perovskite SrHfO3 with 1 La and 1 K co-substituted on the Sr site in 8 formula units, most stable configuration found, stress-free, Pm symmetry, pseudocubic setting (a ≤ b ≤ c) by DFT-PBEsol (remark: the same calculation in PBEsol on the r2SCAN+rVV10 structure missed its lab check) => high-frequency dielectric constant along a 4.46, ε_∞ (E ∥ b) 4.48, cc component of the high-frequency dielectric tensor ε_∞ 4.49
BaZrO3 (perovskite, 8 f.u. cell, 4 Sn in place of Zr), single quasirandom supercell, fully relaxed at zero pressure, P2/m phase, pseudocubic lattice parameters a ≤ b ≤ c by DFT (LDA) (remark: the same calculation in PBEsol on the r2SCAN+rVV10 structure missed its lab check; its symmetry isn't settled) => high-frequency dielectric constant along a 4.71, ε_∞ (E ∥ b) 4.72, cc component of the high-frequency dielectric tensor ε_∞ 4.73
rock-salt SrO with 2 Mg for Sr in 16 formula units, one quasi-random cell, stress-free, space group Cm, pseudocubic axes a ≤ b ≤ c by DFT (LDA) (remark: the same calculation in PBEsol on the r2SCAN+rVV10 structure missed its lab check) => high-frequency dielectric constant along a 3.86, ε_∞ (E ∥ b) 3.86, cc component of the high-frequency dielectric tensor ε_∞ 3.86
(001)-oriented BaTiO3/BaZrO3 perovskite superlattice, stacking 3/1, all stresses relaxed, Pmc2₁ structure, pc axes, a no longer than b by DFT (LDA) (remark: the same calculation in PBEsol on the r2SCAN+rVV10 structure missed its lab check) => high-frequency dielectric constant along a 5.54, ε_∞ (E ∥ b) 5.54, cc component of the high-frequency dielectric tensor ε_∞ 5.90
rocksalt MgO with 1 substitutional Ge_Mg and 1 V_Mg per 16 f.u., most favorable arrangement found, cell and ions relaxed, space group I4/mmm, referred to pseudo-cubic axes a ≤ b ≤ c by DFT-PBEsol (remark: the same calculation in PBEsol on the r2SCAN+rVV10 structure missed its lab check) => high-frequency dielectric constant along a 3.24, ε_∞ (E ∥ b) 3.24, cc component of the high-frequency dielectric tensor ε_∞ 3.21
B1 MgO in which 2 Mg atoms are replaced by Ti and 4 more by Li, in 16 formula units, most favorable arrangement found, cell and ions relaxed, space group C2/m, referred to pseudo-cubic axes a ≤ b ≤ c by PBEsol on r2SCAN+rVV10 geometries (remark: this method missed its lab check) => high-frequency dielectric constant along a 3.70, ε_∞ (E ∥ b) 3.70, cc component of the high-frequency dielectric tensor ε_∞ 3.73
halite-structure MgO with 2 Sc on the Mg sublattice and 2 N on the O sublattice, 16 formula units per cell, lowest arrangement found, stress-free, space group Fmmm, pseudocubic axes a ≤ b ≤ c by DFT (LDA) (remark: the same calculation in PBEsol on the r2SCAN+rVV10 structure missed its lab check) => high-frequency dielectric constant along a 3.52, ε_∞ (E ∥ b) 3.71, cc component of the high-frequency dielectric tensor ε_∞ 3.71